With DFT-r2SCAN, we obtain for AcTcGe₃(111) in Pm3̄n a specific surface energy of 1.17 J/m2.
Calculations on CsLa₃Te₄(011̄8) in R3̄m with r2SCAN+rVV10 yield a specific surface energy of 0.45 J/m2.
Calculations on Ra₇Ba₂₅O₃₂(310) in Pm3̄m with DFT (LDA) yield a specific surface energy of 0.55 J/m2.
With DFT-r2SCAN, we obtain for BaPtIn₂(130) in Cmcm a specific surface energy of 0.68 J/m2.